Simulation summary

Cu2InBSe4 in I-4 | r2SCANh | net magnetic moment: 0.00 μB/atom
ZrSnO₃ in R3̄, #148 | r2SCAN+rVV10 | net magnetic moment: 0.00 μB/atom
Ba2Ta7O8S2 in I4/mmm | r²SCAN | computed band gap: 0.00 eV
ScFeGe₂ in Pbam, #55, (010) slab | r²SCAN | work function: 3.37 eV
GdGe₃₉AsTe₇Se₃₂ in P1, #1 | r²SCAN | computed band gap: 0.80 eV
Be₂GeTe₄ in I4̄2m, #121, (101) slab | r2SCAN+rVV10 | ionization energy: 5.27 eV
B1 InAs | r²SCAN | formation energy: -0.15 eV/atom; vs measured: InAs (F-43m): formation enthalpy = -13.9 kcal/mol (298 K, hot-zone calorimetry)
LiLu₂BiO₆ in P2₁/c, #14 | HSE06 with spin-orbit coupling | excess of the least direct gap over the band gap by HSE06 with spin-orbit coupling: 0.00 eV | narrowing of HSE06's band gap by spin-orbit coupling: -0.03 eV
BiOF in Pbcm, #57 | r2SCAN+D4 | net magnetic moment: 0.00 μB/atom
LaBO₃ in C2/c, #15 | HSE | computed band gap: 6.56 eV
Ba₅Pt₃In in P2₁2₁2₁, #19 | a learned potential, on a structure that the potential relaxed and DFT didn't | volume by a learned potential, on a structure that it relaxed and DFT didn't: 32.96 Å³ per atom | formation energy by a learned potential, on a structure that it relaxed and DFT didn't: -0.589 eV per atom | energy above rivals by a learned potential, on a structure that it relaxed and DFT didn't: 40 meV per atom
Cu₁₅In₈Al₈RhS₃₂ in P2, #3 | r2SCANh | largest atomic moment: 1.27 μB | magnetisation: 0.02 T